Calculated properties

With PBEsol, we obtain for tin at the aluminum position (site 2 of 6) in Al$_6$Cu$_3$IrRu$_4$ (space group Amm2, no. 38) (with 8.33% tin) a D(E) averaged from about 0.4 eV below to about 0.4 eV above E$_F$ of 0.500 states/eV per atom.